Formula & Symmetry & Theory & E$_{f}$ [eV atom⁻¹] \\
\hline
rhombohedral Ti$_{4}$CN$_{3}$ & No. 166 & r²SCAN & -1.72 \\